Computed values

RhCoAl2 (P4/mmm) by DFT-PBE => lattice constant a 2.940 Å, lattice constant c 5.829 Å, density 7.114 g/cm³, mean distance to the nearest neighbour 2.517 Å
Ti4Nb2CN5 (P-3m1), on the lattice of Hf4Nb2CN5 by DFT (r2SCAN) => density of states within about 0.4 eV of the Fermi level 0.401 states/eV per atom
Mg₃Cd₂O₅ (Immm, No. 71), ε_biax = +3% in the (001) plane, all other strains zero by DFT-PBEsol => calculated band gap 1.22 eV
zinc-blende SiGe by DFT-PBE => volume 21.9 Å³ per atom
ZrGe (Cmcm, No. 63) by DFT-PBEsol => density of states within about 0.4 eV of the Fermi level 0.415 states/eV per atom
Co2NiAg (P3m1), +1% uniaxial strain along [0001] by PET-OMat-S (machine-learned potential) => energy relative to the unstrained cell 0.859 meV/atom, uniaxial stress, positive in tension 2.138 GPa
NbWO₅ (Pm, No. 6), under an applied pressure of 12 GPa by AM05 => density of states within about 0.2 eV of the Fermi level 0.292 states/eV per atom
MnFeNi₂ (Pmmm, No. 47), under biaxial strain of +1.5% in the (010) plane by DFT-PBEsol => magnetic moment 0.00 μB per atom
HfSiO₄ (C2, No. 5), at the lattice parameters of TiSiO₄ by PBEsol+U => electron effective mass 0.63 electron masses
CaB₆ (Pm3̄m, No. 221), at the lattice parameters of LaB₆ by DFT-PBE => mean distance to the nearest neighbour 1.873 Å, mean distance from the Ca site to its 24 nearest neighbours 3.054 Å
Sn2Cd2SSe3 (Pm), at 2 GPa by rev-vdW-DF2 => density 6.332 g/cm³, mean distance to the nearest neighbour 2.742 Å, mean distance from the Cd site to its 3 nearest neighbours 2.768 Å
Na₄BN₂Cl (P4/mmm, No. 123) by DFT-PBE => calculated smallest direct gap 0.983 eV